DFT results

r2SCAN+rVV10 predicts that trigonal In2Se6Zn3 [#156] has a total magnetic moment per atom of 0.00 μB/atom. r²SCAN gives BaPdZn [P63/mmc] a total magnetic moment per atom of 0.00 μB/atom. r2SCANh gives tetragonal As16Cd4CrIn7Sn4 [#82] a total magnetic moment per atom of 0.09 μB/atom. r2SCAN+rVV10 gives cubic In31IrSb32 [#215] a total magnetic moment per atom of 0.00 μB/atom. r²SCAN gives AuSbTe [C2/c] a total magnetic moment per atom of 0.00 μB/atom. r²SCAN gives tetragonal GeHfTi2 [#86] a total magnetic moment per atom of 0.00 μB/atom. r²SCAN predicts that monoclinic Cl4ErNa [#13] (remark: 4f moments left out) has a total magnetic moment per atom of 0.00 μB/atom. PBEsol gives orthorhombic Cd3Cs2Te4 [#72] a total magnetic moment per atom of 0.00 μB/atom.